* CO2 in P42/mnm: r2SCAN+D4 average electron effective mass 0.71 mₑ
* La2YCu3O6 in No. 12, +3% biaxial (001) strain at constant perpendicular cell length: r²SCAN (remark: doubtful) average electron effective mass 0.78 mₑ
* C18H12N4 in No. 2, at a pressure of 1.5 GPa: HSE06+D3(BJ) average electron effective mass 0.90 mₑ
* ordered RbI1.5Br0.5 in No. 12: GGA-PBEsol average electron effective mass 0.70 mₑ
* KCO2H in Cmcm, +2% biaxial strain in the (100) plane: GGA-PBEsol average electron effective mass 1.85 mₑ
* Sr2PbO4 in I4/mmm: GGA-PBEsol average electron effective mass 0.39 mₑ
* RbKZrCl6 in I-4: r²SCAN (remark: doubtful) average electron effective mass 2.43 mₑ
* C4H3BrN2 in No. 14, at a pressure of 2 GPa: r2SCAN+D3(BJ) average electron effective mass 3.22 mₑ
* CsRhS2 in No. 166: r²SCAN average electron effective mass 0.42 mₑ
* Cs2AgBr7 in No. 139: HSE average electron effective mass 0.38 mₑ
* Na3TaF8 in No. 15, -1% (100) biaxial strain: r²SCAN (remark: doubtful) average electron effective mass 7.71 mₑ
* F in No. 166, at a pressure of 6 GPa: r2SCAN+D4 average electron effective mass 1.27 mₑ
* montroydite (HgO): r2SCAN+rVV10 average electron effective mass 1.11 mₑ
* C6H16O14 in No. 2, -1% (001) biaxial strain: HISS average electron effective mass 0.68 mₑ
* H2CdF4 in No. 12: TASK average electron effective mass 0.60 mₑ
* BiTlF6 in No. 225, uniaxial [001] strain of +2.4%: GLLB-SC (remark: doubtful: the differences between the cells may be largely numerical noise or rounding) average electron effective mass 0.51 mₑ